| compound | space group | functional | result |
|---|---|---|---|
| La3Pt8Ge3 | C2/m, monoclinic | r²SCAN | plasma frequency 3.13 eV; rms Fermi velocity 4.24 ×10⁵ m/s; resistivity times mean free path 23.0 ×10⁻¹⁶ Ω m²; lowest plasma frequency 2.56 eV; highest plasma frequency 3.75 eV; resistivity times mean free path along best axis 16.9 ×10⁻¹⁶ Ω m² |
| Y2InBi | Cmcm | r2SCAN+rVV10 | energy of formation -0.86 eV/atom |
| NaPb2IO6 | P21/c, monoclinic | r²SCAN | field gradient Vzz (Na) 0.52 ×10²¹ V/m²; field gradient's asymmetry (Na) 0.53; quadrupole coupling size (Na) 1.30 MHz; highest NQR line (Na) 0.681 MHz; field gradient Vzz (Pb) -10.8 ×10²¹ V/m²; field gradient's asymmetry (Pb) 0.62 |
| Hf2NiPd | C2/m, monoclinic | r²SCAN | interband ε2 (3 eV) 12; interband ε2 (5 eV) 9.8 |
| Sc6CrRh5 | Immm, orthorhombic | r²SCAN | mean Bader basin volume (Sc) 10.4 Å³; mean Bader basin volume (Cr) 18.5 Å³; mean Bader basin volume (Rh) 24.4 Å³ |
| Ac2MgZrO6 | P21/c, monoclinic | r²SCAN | electrons per atom (filled shells, O 2p) 4.9; band centre from the valence band top (filled shells, O 2p) -1.49 eV |
| RbLaTiS4 | P21/m, monoclinic | r2SCAN+rVV10 | mean electron mass 2.50 m_e |
| CoPdSb4 | P2/m, monoclinic | r²SCAN | bulk modulus 100 GPa |
| Sb2Se | Cmm2, orthorhombic | r2SCAN+rVV10 | states at the Fermi level 0.35 per eV per atom |
| Pd6GeAs2 | P-62m, hexagonal | r²SCAN | interband ε2 (0.5 eV) 34; interband ε2 (0.75 eV) 42; interband ε2 (1 eV) 33; interband ε2 (1.25 eV) 29; interband ε2 (1.5 eV) 27; interband ε2 (2 eV) 27 |
| Ag2CoF6 | P42/mnm, tetragonal | r2SCAN+U | density 5.16 g/cm³ |
| BaLaAg2 | P4/mmm, tetragonal | r²SCAN | energy of formation -0.24 eV/atom |
| Ba2InGaO5 | Cmc21, orthorhombic | r²SCAN | distance to the next valence band 0.00 eV |
| CrMnCuAu | I-4m2, tetragonal | r²SCAN | unscreened plasma energy of free electrons 5.23 eV; least unscreened plasma energy over polarisations 4.87 eV; lowest plasmon 10.87 eV; sunlight absorbed by an opaque piece 45 %; daylight through a 10 nm film 23 %; width of hyperbolic range 0.00 eV |
| MgHf2FeIr2Al2 | P-4m2, tetragonal | r²SCAN | states at Fermi level with spin-orbit coupling 0.45 per eV per atom; cohesive energy with spin-orbit coupling 5.47 eV/atom |
| AgSc(SeO4)2 | R-3, rhombohedral | r2SCAN shifted to the HSE06 gap | onset of direct absorption at 1 per μm 5.33 eV; calculated onset above band gap 0.69 eV; onset of direct absorption at 10 per μm 6.16 eV; direct absorption at 589 nm 0.00 per μm; efficiency of an ideal solar cell 0.5 μm thick by direct absorption 0.0 % |